DFT results

crystal, space group, case, method, remark, result
triclinic C4H4GaI3N2, P-1, -, HSE06+D3(BJ), doubtful, hole mass (harmonic mean over directions) 1.981 m_e
rhombohedral ZrTeBrI, R3m, -, r²SCAN+rVV10+SOC, -, hole mass (harmonic mean over directions) 0.908 m_e
C3H6O, P21/c, at 1.5 GPa, r²SCAN+rVV10, -, hole mass (harmonic mean over directions) 4.718 m_e
triclinic Ta2O5, P-1, at the lattice parameters of V2O5, LMBJ, doubtful, hole mass (harmonic mean over directions) 2.362 m_e
rhombohedral BiAlO3, R3m, -, DFT-PBEsol, -, hole mass (harmonic mean over directions) 1.382 m_e; median energy of the optical transitions 6.197 eV
Nb2Sn3S10, C2/m, +3% shear strain between [010] and [100], HSE06+D3(BJ), doubtful, hole mass (harmonic mean over directions) 0.908 m_e
BaPbHgO2Br2, Cm, -, DFT-PBEsol, doubtful, hole mass (harmonic mean over directions) 2.918 m_e
rhombohedral As2S2Se, R3m, -0.5% (0001) biaxial strain, HSE06+D3, doubtful, hole mass (harmonic mean over directions) 0.458 m_e